Computed values

compound; space group; system; method; remark; ¹⁷⁷Hf principal hyperfine coupling constant (smallest in magnitude) [MHz]; intermediate-magnitude principal value of the ¹⁷⁷Hf hyperfine tensor [MHz]; largest-magnitude principal value of the ¹⁷⁷Hf hyperfine tensor [MHz]
monoclinic HfO2; P2_1/c; defect pair of a sulfur-on-oxygen substitution and a silicon-on-hafnium substitution, charge +1, spin 1/2, on the O site with 4 Hf at a mean 2.20 Å, about C1 symmetry, nucleus: Hf with 6 O at 1.99 to 2.22 Å and 1 S at 2.57 Å, 2.57 Å from the atom with the most spin; HSE06 hybrid DFT; "this charge is never the stable one; the isotropic part lacks core polarization"; -0.47; 0.54; 12.8